First-principles data

r2SCAN shifted to the HSE06 gap gives CaCuMgF$_{6}$ in P$\bar{3}$1c a refractive index at 589 nm (across c) of 1.42 and a refractive index at 589 nm (along c) of 1.41.

DFT-r2SCAN predicts that Sc$_{6}$RuP$_{2}$ in P$\bar{6}$2m has a permittivity at 633 nm (ε1) of -0.24 and a permittivity at 633 nm (ε2) of 11.